| Formula | System | Functional | Cl 3p share of the extra electron's orbital in the fragmented anion [%] | Sn 5s share of the extra electron's orbital in the fragmented anion [%] | Sn 5p share of the extra electron's orbital in the fragmented anion [%] | Root-mean-square radius of the extra electron's orbital in the fragmented anion [Å] |
|---|---|---|---|---|---|---|
| gaseous SnCl4(OMe2) | name: tetrachloro(dimethyl ether)tin | ωB97M-V//ωB97X-D3(BJ) | 48 | 36 | 10 | 2.3 |
| gaseous SnCl4(NCMe) | name: (acetonitrile)tetrachlorotin | ωB97M-V//ωB97X-D3(BJ) | 49 | 35 | 12 | 2.3 |